Interstitial F diffusion in hafnium diboride [P6/mmm] (in the fastest direction, within the (001) plane) was studied in RPBE + harmonic transition-state theory on rescaled r2SCAN geometries and vibrations (remark: not checked against measurements; most of the impurity would be trapped at vacancies, so a measured diffusivity would be lower), where its log10 of the diffusion coefficient in m²/s at 100 °C equals -23.4, its log10 of the diffusion coefficient in m²/s at 400 °C equals -15.6, its log10 of the diffusion coefficient in m²/s at 800 °C equals -12.0, its effective activation energy of diffusivity, −k_B d(ln D)/d(1/T), at 400 °C equals 1.30 eV and its log₁₀ of the diffusivity prefactor in m²/s at 400 °C equals -5.9. Interstitial He diffusion in cobalt aluminide [Pm-3m] was studied in r2SCAN + harmonic transition-state theory (remark: not checked against measurements; run without spin, though r2SCAN would give the crystal moments; the barrier differs much at the rougher settings that chose the path; most of the impurity would be trapped at vacancies, so a measured diffusivity would be lower), where its log10 of the diffusion coefficient in m²/s at 100 °C equals -10.0, its log10 of the diffusion coefficient in m²/s at 400 °C equals -8.2, its log10 of the diffusion coefficient in m²/s at 800 °C equals -7.4, its effective activation energy of diffusivity, −k_B d(ln D)/d(1/T), at 400 °C equals 0.30 eV and its log₁₀ of the diffusivity prefactor in m²/s at 400 °C equals -6.0. Within RPBE + harmonic transition-state theory on rescaled r2SCAN geometries and vibrations, interstitial B diffusion in molybdenum disilicide [I4/mmm] (in the slowest direction, within the (001) plane) (remark: not checked against measurements; most of the impurity would be trapped at vacancies, so a measured diffusivity would be lower) is found to have a log10 of the diffusion coefficient in m²/s at 100 °C of -39.7, a log10 of the diffusion coefficient in m²/s at 400 °C of -24.7, a log10 of the diffusion coefficient in m²/s at 800 °C of -17.7, an effective activation energy of diffusivity, −k_B d(ln D)/d(1/T), at 400 °C of 2.50 eV and a log₁₀ of the diffusivity prefactor in m²/s at 400 °C of -5.9. Within r2SCAN + harmonic transition-state theory, interstitial S diffusion in tantalum disilicide [P6222] (at rest S takes a site of Si and pushes that atom out, in the slowest direction, within the (001) plane) (remark: not checked against measurements; one saddle of the network is mostly a move of host atoms, with an assumed prefactor; most of the impurity would be trapped at vacancies, so a measured diffusivity would be lower; reaching this path from the most stable site may cost more) is found to have a log10 of the diffusion coefficient in m²/s at 100 °C of -18.0, a log10 of the diffusion coefficient in m²/s at 400 °C of -13.1, a log10 of the diffusion coefficient in m²/s at 800 °C of -10.9, an effective activation energy of diffusivity, −k_B d(ln D)/d(1/T), at 400 °C of 0.80 eV and a log₁₀ of the diffusivity prefactor in m²/s at 400 °C of -7.1. Within r2SCAN+rVV10 + harmonic transition-state theory on rescaled r2SCAN geometries and vibrations, interstitial Cl diffusion in palladium silicide [P-62m] (on the way Cl takes a site of Pd and pushes that atom out, in the slowest direction, nearly isotropic) (remark: not checked against measurements; the whole cell distorts at a saddle, so it may depend much on the cell's size; the small cell strains the saddle, raising its energy; the barrier within one plane is at rougher settings; one hop wasn't confirmed by a DFT saddle, so a barrier may be higher; a lower path may have been missed) is found to have a log10 of the diffusion coefficient in m²/s at 100 °C of -37.2, a log10 of the diffusion coefficient in m²/s at 400 °C of -23.5, a log10 of the diffusion coefficient in m²/s at 800 °C of -17.2, an effective activation energy of diffusivity, −k_B d(ln D)/d(1/T), at 400 °C of 2.24 eV and a log₁₀ of the diffusivity prefactor in m²/s at 400 °C of -6.7. Within RPBE + harmonic transition-state theory on rescaled r2SCAN geometries and vibrations, interstitial Ar diffusion in tungsten carbide [P-6m2] (at rest Ar takes a site of C and pushes that atom out, in the fastest direction, nearly isotropic) (remark: not checked against measurements; the small cell strains the interstitial, raising its energy; the small cell strains the saddle, raising its energy; most of the impurity would be trapped at vacancies, so a measured diffusivity would be lower) is found to have a log10 of the diffusion coefficient in m²/s at 100 °C of -43.9, a log10 of the diffusion coefficient in m²/s at 400 °C of -27.3, a log10 of the diffusion coefficient in m²/s at 800 °C of -19.7, an effective activation energy of diffusivity, −k_B d(ln D)/d(1/T), at 400 °C of 2.74 eV and a log₁₀ of the diffusivity prefactor in m²/s at 400 °C of -6.8. Interstitial C diffusion in ditantalum nitride [P-31m] (at rest C takes a site of N and pushes that atom out, in the fastest direction, within the (001) plane) was studied in RPBE + harmonic transition-state theory on rescaled r2SCAN geometries and vibrations (remark: not checked against measurements; the lowest interstitial has a host atom off its site, which may take a high barrier to reach; in the undisturbed crystal it would dissolve less, bind to vacancies more strongly and perhaps move faster; reaching this path from the most stable site may cost more), where its log10 of the diffusion coefficient in m²/s at 100 °C equals -48.8, its log10 of the diffusion coefficient in m²/s at 400 °C equals -30.3, its log10 of the diffusion coefficient in m²/s at 800 °C equals -21.7, its effective activation energy of diffusivity, −k_B d(ln D)/d(1/T), at 400 °C equals 3.07 eV and its log₁₀ of the diffusivity prefactor in m²/s at 400 °C equals -7.3. Interstitial F diffusion in tantalum diboride [P6/mmm] (in the fastest direction, within the (001) plane) was studied in RPBE + harmonic transition-state theory on rescaled r2SCAN geometries and vibrations (remark: not checked against measurements; the real crystal is probably full of vacancies, unlike this ideal one; most of the impurity would be trapped at vacancies, so a measured diffusivity would be lower), where its log10 of the diffusion coefficient in m²/s at 100 °C equals -11.4, its log10 of the diffusion coefficient in m²/s at 400 °C equals -9.4, its log10 of the diffusion coefficient in m²/s at 800 °C equals -8.5, its effective activation energy of diffusivity, −k_B d(ln D)/d(1/T), at 400 °C equals 0.33 eV and its log₁₀ of the diffusivity prefactor in m²/s at 400 °C equals -6.9.